DFT-LDA predicts that a (0 0 1)-oriented surface of NiB in Cmcm (10.4 Å film) has a N(E) within ~0.2 eV of E_F of 0.273 states/eV per atom.
DFT-LDA predicts that the (11-20) surface of MnTiSb2 in P-3m1 (4.0 Å film) has a N(E) within ~0.2 eV of E_F of 0.644 states/eV per atom, a spin polarization P close to the Fermi level of -3.14 % and a maximum spin magnetic moment on a single atom of 3.589 μ_B.